Computed values

Compound & System & Theory & Length of the new O-H bond in the product (shorter of two) [Å] & Length of the new O-H bond in the product (longer of two) [Å] \\
\hline
α-cristobalite SiO2(101) with 4.9 single silanols per nm² & reaction O-Hf(OEt)3* → O-Hf(OH)(OEt)2* + CH2=CH2 (alkene elimination; following O-H* + Hf(OEt)4 → O-Hf(OEt)3* + EtOH; the grafted Hf is bonded to one O and one OH of the surface), 1.63 nm² cell & r²SCAN+rVV10 & 0.96 & 0.97 \\